DFT results

compound	system	theory	remark	EA (Arrhenius) for volatile product desorption at 250 °C [eV]	log10 of the desorption rate constant of the gaseous product in s⁻¹ at 250 °C
a-HfO2 with an OH site density of 6.7 sites/nm²	reaction C3H4F3S* + H* → CF3C2H4SH at a full inhibitor layer of CF3C2H4SH (bound by CF3C2H4SH + OH* → C3H4SF3* + H2O; 3.3 per nm²), 1.19 nm² cell	transition-state theory on optB88-vdW//r2SCAN+rVV10	r2SCAN+rVV10 missed its lab check on layers' densities and losses; one patch of a glass that a learned potential made	1.42	4.7